DFT results

Crystal	Case	Functional	Remark	Result
splitting of an adsorbed CHCCCH molecule into 2 CHC adspecies on Rh(100)	-	harmonic transition-state theory on optB88-vdW//rev-vdW-DF2	the same calculation in rev-vdW-DF2 missed its lab check on barriers	log10 of the forward rate constant in s⁻¹ at 200 °C -0.2; log10 of the forward rate constant in s⁻¹ at 300 °C 2.2; log10 of the forward rate constant in s⁻¹ at 400 °C 3.8; log10 of the site-normalized backward rate constant in s⁻¹ at unit coverages, 300 °C -0.6; log10 of the reactive sticking coefficient at 300 °C 0.0
reaction MoO2(acac)2* → MoO2(acac)* + acac* on Mo(110) precovered with 5.7 CH3 per nm²	1.75 nm² cell, acac: acetylacetonate	harmonic transition-state theory on optB88-vdW//rev-vdW-DF2	the same calculation in rev-vdW-DF2 missed its lab check on clean surfaces' barriers; only an estimate, as no saddle converged; may be too fast, as any rise to the separated fragments isn't counted	log10 of the forward rate constant in s⁻¹ at 200 °C -4.8; log10 of the forward rate constant in s⁻¹ at 300 °C -1.5; log10 of the forward rate constant in s⁻¹ at 400 °C 0.7; log10 of the probability of reaction per impinging gas molecule at 300 °C, provided the layer does not block it 0.0